First-principles data

r²SCAN molecular dynamics predicts that the recoil ejection of H from the surface of amorphous HfO₂ with 6.7 OH per nm² (kick along the outward normal to the H atom, which has 1 H-O bond to the surface and is outermost, 1.19 nm² cell at 0 K, one trajectory after a recoil of 6.176 eV) (remark: a learned potential made the glass) has a maximum restoring force on the H atom of 5.39 eV/Å, an upward shift of the hydrogen atom where the force is largest of 0.70 Å, an angle between the flight direction and the surface normal as the H comes clear of 75 °, an in-plane E_k of the H recoil as it escapes the surface of 0.66 eV, a slab kinetic energy as the H atom clears the surface of 0.08 eV and a Δr_max of the slab atoms as the ejected H comes clear of 0.28 Å.